Calculated properties

| crystal | space group | system | functional | remark | result |
|---|---|---|---|---|---|
| Pt₃ZnSb₂ | Cmcm, No. 63 | - | optB88-vdW | doubtful: it includes the strain energy of another functional's geometry | formation energy -0.28 eV/atom |
| ZrGaSe | P4/nmm, No. 129 | neutral gallium-on-zirconium antisite defect, 24-atom cell, from the pure elements | PET-MAD-S 1.6 (machine-learned potential) | - | formation energy 3.87 eV |
| Hg₂SiTe₄ | I4̄2m, No. 121 | neutral mercury vacancy, 35-atom cell, from the pure elements | r2SCAN | doubtful | formation energy 1.65 eV |
| Pb₆SnSe₇ | C2/m, No. 12 | neutral lead-on-selenium antisite defect (site 1 of 4), 42-atom cell, from the pure elements | r2SCAN | - | formation energy 3.15 eV |